DFT (r2SCAN) predicts that monoclinic Ca4Pd4ZnAg (C2/m) has a density of states within about 0.2 eV of the Fermi energy of 0.367 states/eV per atom.
DFT (PBEsol) predicts that In2PSb (R3m) (at 1.5 GPa) has a density of states within about 0.2 eV of the Fermi energy of 0.049 states/eV per atom.